Formula; Case; Method; Remark; Transition-state energy relative to that on the clean surface, both referenced to the gas phase [eV]
reaction Rh(C2H4)2(Cp)* → Rh(C2H4)2* + (Cp)* on Rh(111) precovered with 10.2 O per nm²; 1.57 nm² surface supercell; r²SCAN+rVV10//rev-vdW-DF2; "the same calculation in rev-vdW-DF2 missed its lab check on clean surfaces' barriers; the barrier may be too high, as the path starts above the reactants' lowest state; the clean surface's value is doubtful; DFT didn't follow the whole path; the slab's lower magnetic state isn't used; it binds differently on the clean surface"; 1.13
the reaction Ru(tmm)(CO)3* → Ru(CO)3* + tmm* on Ru(10-15) precovered with 11.8 H per nm²; 1.69 nm² cell, tmm: trimethylenemethane; r²SCAN+rVV10//rev-vdW-DF2; "the same calculation in rev-vdW-DF2 missed its lab check on clean surfaces' barriers; the clean surface's value is doubtful"; 1.89
reaction MoCp2Cl2* → Mo(cyclo[CCHCHCHCH])CpCl2* + H* on Mo(110) precovered with 24.0 B per nm²; 1.75 nm² surface supercell; optB88-vdW//rev-vdW-DF2; "the same calculation in rev-vdW-DF2 missed its lab check on clean surfaces' barriers; the barrier may be too high, as the path starts above the reactants' lowest state; the search may have missed a lower arrangement of the layer; it binds differently on the clean surface; further bonds break past the saddle"; 1.69